willemite-II silicon nitride in I-43d | PBEsol | energy per atom referenced to the P63/m structure 84.14 meV atom⁻¹